First-principles data

Task: estimate the GGA-PBEsol result for a neutral N vacancy (next to 6 Zr) in HfZr2N3 [P-3m1] (24-atom cell) (remark: doubtful).
Answer: density of electronic states g(E) within roughly 0.4 eV on either side of the Fermi level 0.331 states/eV per atom

Q: What does GGA-PBEsol give for rhombohedral CdHgZr2S6 [R32]?
A: The formation energy is -0.98 eV atom⁻¹.

Task: estimate the PBE+D3(BJ) result for the (11-20) surface of trigonal Al2PSb [P3m1] (4.1-Å-thick slab).
Answer: theoretical Eg 1.69 eV

Q: What does GGA-PBEsol give for the (110) surface of BC8 Sn (8.4 Å thick hydrogen-passivated film)?
A: The E_vac − E_CBM is 4.31 eV.